DFT results

crystal & case & method & remark & result \\
\hline
unsupported (111) thin film of brookite-phase TiO2 with 4 cation layers & H2O adsorbed on both surfaces at 7 per 74 Å² each, indexed to lattice parameters 9.2, 5.4 and 5.1 Å & LDA on r2SCAN+rVV10 geometries & not checked against measurements; some molecules are loosely bound and turn easily; sensitive to the arrangement of H & absolute vacuum-level difference between the two surfaces 0.02 eV \\
self-standing CeO2(111) film of 5 cationic layers derived from the bulk Fm-3m fluorite structure & after adsorption of 3 HCl per 51 Å² on each of the two surfaces & LDA on r2SCAN+rVV10 geometries & not checked against measurements; sensitive to the arrangement of H & absolute vacuum-level difference between the two surfaces 0.00 eV \\
isolated (01-11)-oriented La2O3 film with 6 cation layers, taken from the hexagonal P-3m1 structure & Miller indices referred to a 3.9 × 3.9 × 6.1 Å cell, 2×1 surface cell, 3 HF adsorbed per 55 Å² cell on each surface & r2SCAN on r2SCAN+rVV10 geometries & not checked against measurements; sensitive to the arrangement of H & absolute vacuum-level difference between the two surfaces 0.01 eV \\
substrate-free ZrO2 film 7 cation layers thick, cut parallel to the (100) plane of the antipolar Pbca crystal & bare slab, Miller indices for a 10.1 × 5.3 × 5.1 Å cell & LDA on r2SCAN+rVV10 geometries & not checked against measurements & absolute vacuum-level difference between the two surfaces 0.18 eV \\
substrate-free HfO2 film 6 cation layers thick, cut parallel to the (110) plane of the tetragonal P42/nmc crystal & NH3 adsorbed on both surfaces at 1 per 26 Å² each, indexed to lattice parameters 3.6, 3.6 and 5.2 Å & r2SCAN on r2SCAN+rVV10 geometries & not checked against measurements; it may have no barrier to the lower form; sensitive to the arrangement of H; only metastable & absolute vacuum-level difference between the two surfaces 0.02 eV \\
unsupported (011) nanosheet comprising 8 cationic layers of m-Hf0.5Zr0.5O2 (P21/c) & alternately stacked Hf and Zr planes, 2 F replacing one O at a coverage of 3 substitution(s) per 38 Å² cell on each face & PBEsol on r2SCAN+rVV10 geometries & not checked against measurements & absolute vacuum-level difference between the two surfaces 0.01 eV \\
a free-standing (110) film of 4 cation layers cut from rutile (P42/mnm) GeO2 & 2×1 cell, with 4 HF taken up on each face per 36 Å² cell & r2SCAN+rVV10 & not checked against measurements; some molecules are loosely bound and turn easily; sensitive to the arrangement of H & absolute vacuum-level difference between the two surfaces 0.01 eV; ΔIP vs. bare film (bulk VBM reference, mean of both surfaces) -0.05 eV \\